[DFT (r2SCAN)] monoclinic La3Co2Ga4 (C2/m, monoclinic): electrons per atom (filled shells, La 5d) = 2.2, band centre from the Fermi level (filled shells, La 5d) = -2.18 eV, electrons per atom (filled shells, La 4f) = 0.2, band centre from the Fermi level (filled shells, La 4f) = -1.33 eV, electrons per atom (filled shells, Co 3d) = 7.8, band centre from the Fermi level (filled shells, Co 3d) = -2.07 eV
[DFT (r2SCAN)] monoclinic HfRhZn3 (P21/m, monoclinic): volume = 15.4 Å³ per atom
[DFT (r2SCAN)] monoclinic Ca5Au12Al2 (C2/m, monoclinic): states at the Fermi level = 0.35 per eV per atom
[DFT (r2SCAN)] monoclinic Mg8IrGa2 (C2/m, monoclinic): interband ε2 (3 eV) = 13, interband ε2 (5 eV) = 3.2
[DFT (r2SCAN)] monoclinic FrGaH3 (C2/m, monoclinic): energy of formation = -0.27 eV per atom
[DFT (r2SCAN)] BaCd2F7 (I4/mmm): width of hyperbolic range = 0.00 eV, mean interband ε2 from 800 to 2500 nm = 3.2
[r2SCAN+rVV10] triclinic C19H12BrN3O2 (P-1, triclinic): energy of formation = 0.01 eV per atom
[DFT (r2SCAN)] half-Heusler TiRhSb (F-43m): elastic constant (C11) = 230 GPa, elastic constant (C12) = 118 GPa, elastic constant (C44) = 66.3 GPa
[DFT (r2SCAN)] CuPdSe3 (P21/m): interband ε2 (0.5 eV) = 62, interband ε2 (0.75 eV) = 49, interband ε2 (1 eV) = 42, interband ε2 (1.25 eV) = 34, interband ε2 (1.5 eV) = 27, interband ε2 (2 eV) = 18
[DFT (r2SCAN)] monoclinic Pd2Ag5 (C2/c, monoclinic): resistivity times mean free path along worst axis = 14.2 ×10⁻¹⁶ Ω m²
[r2SCAN+U shifted to the HSE06 gap] triclinic Ag3CoCl2F6 (P-1, triclinic): refractive index at 589 nm (at 38° from a) = 0.57, refractive index at 589 nm (at 8° from b) = 1.84, refractive index at 589 nm (at 51° from c) = 2.09
[DFT (r2SCAN)] orthorhombic Fe2Pt (Immm, orthorhombic): net moment = 2.15 μB per atom
[DFT (r2SCAN)] monoclinic AgGa2O2(AsO4) (C2/c, monoclinic): electron density of states mass = 0.34 m_e, effective density of conduction states at 300 K = 5e+18 per cm³, distance to the next conduction band = 2.81 eV, hole mass = 12 m_e, hole density of states mass = 18 m_e, effective density of valence states at 300 K = 2e+21 per cm³
[DFT (r2SCAN)] tetragonal Ca2Au3Zn4Ge (P-4m2, tetragonal): resistivity times mean free path along worst axis = 48.7 ×10⁻¹⁶ Ω m²
[DFT (r2SCAN)] orthorhombic Hf3Ru4Al (Pmmm, orthorhombic): theoretical band gap = 0.00 eV
[r2SCAN+rVV10] triclinic CH7N5O3 (P-1, triclinic): electrons per atom (filled shells, N 2p) = 3.5, band centre from the valence band top (filled shells, N 2p) = -5.13 eV